{"compound": "LiSn4Te7", "space_group": "P-3m1", "method": "r²SCAN+rVV10", "ρ [g/cm^3]": 6.28, "signed distance to the hull of all other phases (positive above) [meV/atom]": 18, "cohesive energy [eV per atom]": 3.08, "DOS at the Fermi level [per eV per atom]": 0.29}
{"compound": "CaGe2O5", "space_group": "P-1", "method": "HSE06", "calculated energy gap [eV]": 4.6}